formula, theory, remark, electronic dielectric constant, static dielectric constant
Ge0.27Si0.24Te0.23Se0.26 glass, r²SCAN+rVV10, a learned potential made the glass, 10.5, 14.2
a-(Al2O3)0.391(HfO2)0.377(SiO2)0.174(La2O3)0.058, r²SCAN+rVV10, a learned potential made the glass, 3.27, 12.2
amorphous B57Mg19Al18Si6 oxide, r²SCAN+rVV10, a learned potential made the glass, 2.39, 5.26
Si0.13Sb0.2Te0.35Se0.32 glass, r²SCAN+rVV10, a learned potential made the glass, 11.2, 27.8